hexagonal Mg3BiN (P6_3/mmc) / r²SCAN+rVV10 / V/N 18.6 Å3/atom
orthorhombic YMnC2 (Cmcm) / r2SCAN meta-GGA / median-to-maximum ratio of the plasma frequencies along the three principal axes 0.99 / solar-weighted absorptance of a planar surface 54 % / visible light transmittance of a film 10 nm thick 28 % / quasi-static Q_LSPR (−ε_1/ε_2) at 633 nm 0.00 / optical reflectivity at a wavelength of 633 nm 44 % / reflectivity difference ΔR between polarisations at λ = 633 nm 24 points
tetragonal Ta3V3C (I4_1/amd) / r2SCAN meta-GGA / V/N 14.4 Å3/atom
rhombohedral Mn3FeSi4 (R3) / r2SCAN meta-GGA / total magnetic moment per atom 0.90 μB per atom